hexagonal GaBi (gallium bismuthide) (No. 194) | r2SCAN | average DOS within approximately ±0.2 eV of the Fermi level 0.579 states/eV per atom
monoclinic MgSiO3 (magnesium metasilicate) (No. 12) | MACE-MPA-0 (machine-learned potential) | formation energy per atom -2.9 eV/atom [experiment: MgSiO3 (enstatite, Pbca): formation enthalpy = -1548.9 kJ/mol (298 K)]